Simulation summary

Bi2AgHo [P4/nmm] by r²SCAN+rVV10 -> density 11.23 g/cm³, energy above competing phases 38 meV/atom, states at Fermi level 0.34 per eV per atom
β-SnSe by r²SCAN+rVV10 -> density 6.21 g/cm³, energy above competing phases 20 meV/atom, cohesive energy 3.54 eV/atom; vs expt.: SnSe (Pnma): density 6.179 g/cm³, cohesive energy 619 kJ/mol, or 3.21 eV per atom (heats of formation)
Sn4Be8MoSi3As16 [I-4] by HSEsol -> density 4.94 g/cm³, energy above competing phases 96 meV/atom
Bi2FeZr6 [P-62m] by DFT (LDA) -> density 9.03 g/cm³, energy above competing phases -43 meV/atom, states at Fermi level 1.03 per eV per atom
ordered Hf0.2Ti0.8Se2 [P-3m1] by r²SCAN+rVV10 -> density 5.66 g/cm³, energy above competing phases 12 meV/atom, cohesive energy 4.90 eV/atom, states at Fermi level 0.12 per eV per atom
Mo2Nb2C3 [C2/m] by DFT-PBEsol -> density 8.29 g/cm³, energy above competing phases 37 meV/atom, states at Fermi level 0.47 per eV per atom
Mg2ScCr3S8 [R-3m] by DFT-r2SCAN -> density 3.07 g/cm³, energy above competing phases 21 meV/atom, cohesive energy 4.40 eV/atom
Sr3In3Al [Imm2] by r²SCAN+rVV10 -> density 4.68 g/cm³, energy above competing phases 37 meV/atom, cohesive energy 2.99 eV/atom, states at Fermi level 0.47 per eV per atom
pyrite-type MgTe2 by r²SCAN+rVV10 -> density 5.31 g/cm³, energy above competing phases -30 meV/atom, cohesive energy 2.99 eV/atom
Pd24Co7Sr [Pm-3m] by DFT-r2SCAN -> density 10.73 g/cm³, energy above competing phases 81 meV/atom, cohesive energy 4.17 eV/atom, states at Fermi level 0.97 per eV per atom
FeGa8B8F31 [P1] by DFT-r2SCAN -> density 2.91 g/cm³, energy above competing phases 101 meV/atom, cohesive energy 4.64 eV/atom
Pd8Ba2As [Amm2] by DFT-r2SCAN -> density 9.10 g/cm³, energy above competing phases -8 meV/atom, cohesive energy 4.17 eV/atom, states at Fermi level 0.46 per eV per atom
Sn3CuZr5 [P6_3/mcm] by r²SCAN+rVV10 -> density 7.72 g/cm³, energy above competing phases -17 meV/atom, cohesive energy 5.56 eV/atom, states at Fermi level 0.73 per eV per atom
Ba15MnP48 [P1] by r²SCAN+rVV10 -> density 3.77 g/cm³, energy above competing phases 45 meV/atom, cohesive energy 4.01 eV/atom
HgCuTe2 [I-42d] by HSE06+D3 -> density 7.71 g/cm³, energy above competing phases 102 meV/atom
Zn3AgBa2 [Cm] by DFT-r2SCAN -> density 6.08 g/cm³, energy above competing phases 41 meV/atom, cohesive energy 2.10 eV/atom, states at Fermi level 0.76 per eV per atom
InNa3O3 [P2_1/c] by DFT-r2SCAN -> density 3.68 g/cm³, energy above competing phases 53 meV/atom, cohesive energy 3.62 eV/atom
Mo2ZrO8 [C2/m] by r²SCAN+rVV10 -> density 4.35 g/cm³, energy above competing phases 27 meV/atom, cohesive energy 6.22 eV/atom; vs expt.: Mo2ZrO8 (phase not stated): density 3.9 g/cm³
HfZr2Ge2 [P4/mbm] by DFT-r2SCAN -> density 8.73 g/cm³, energy above competing phases -6 meV/atom, cohesive energy 5.96 eV/atom, states at Fermi level 0.72 per eV per atom
NbTeSe [P21/m] by r²SCAN+D4 -> density 6.57 g/cm³, energy above competing phases 57 meV/atom, states at Fermi level 0.58 per eV per atom
SmMoO4Cl [C2/m] by r²SCAN+rVV10 -> density 4.59 g/cm³, energy above competing phases -6 meV/atom
Ir2Gd [Fd-3m] by DFT-r2SCAN -> density 16.62 g/cm³, energy above competing phases -169 meV/atom, cohesive energy 6.92 eV/atom, states at Fermi level 0.45 per eV per atom
Ru3V2Mg [P-3m1] by r²SCAN+rVV10 -> density 8.81 g/cm³, energy above competing phases 29 meV/atom, cohesive energy 5.61 eV/atom, states at Fermi level 0.20 per eV per atom
Zr3ScN4 [Pm-3m] by DFT-r2SCAN -> density 6.55 g/cm³, energy above competing phases 5 meV/atom, cohesive energy 7.05 eV/atom, states at Fermi level 0.28 per eV per atom
PdSbO4 [I4_1md] by DFT-r2SCAN -> density 6.99 g/cm³, energy above competing phases -4 meV/atom, cohesive energy 4.05 eV/atom, states at Fermi level 0.12 per eV per atom
Mg3Cr8SbF48 [P-1] by r²SCAN+U+rVV10 -> density 3.50 g/cm³, energy above competing phases 42 meV/atom, states at Fermi level 0.44 per eV per atom
Bi4As2Se3 [P-3m1] by HSE06+D3 -> density 8.41 g/cm³, energy above competing phases 24 meV/atom
Ir2LaO6 [P-31m] by DFT-r2SCAN -> density 8.38 g/cm³, energy above competing phases 56 meV/atom, cohesive energy 5.57 eV/atom
AuAgCl4 [C2/c] by r²SCAN+D4 -> density 5.04 g/cm³, energy above competing phases -45 meV/atom
BaLaBi2S6 [P21/c] by r²SCAN+rVV10 -> density 5.76 g/cm³, energy above competing phases -8 meV/atom, cohesive energy 4.42 eV/atom
Mo2Tl2TeO9 [P2_1/c] by r²SCAN+rVV10 -> density 6.43 g/cm³, energy above competing phases 28 meV/atom, cohesive energy 4.87 eV/atom
Ba7AgGa5Se15 [P31c] by r²SCAN+rVV10 -> density 5.32 g/cm³, energy above competing phases 0 meV/atom, cohesive energy 4.24 eV/atom